Computed values

According to RPBE, a lone V ad-atom on Au(111) (remark: the same calculation in r2SCAN+rVV10 missed its lab check on metal adatoms) has an adsorption energy from the free atom (negative if bound) of -2.692 eV.